First-principles data

According to r²SCAN+rVV10, a C atom (in C8H8O2Ru; bonded to O and Ru; one of 2 alike) of the adsorbed product of the step Ru(chd)(CO)3 → Ru(chd)(CO)2* + CO (chd = 1,3-cyclohexadiene) on hydroxylated monoclinic HfO₂(1̄11) surface (2.3 terminal OH/nm², 2.3 bridging OH/nm²) (θ = 0.76 nm⁻²) (remark: the product may have lower forms) has a bond length C-O of 1.15 Å, a bond length C-Ru of 1.88 Å and a height above the adsorbate-free surface's top heavy atom of 2.7 Å.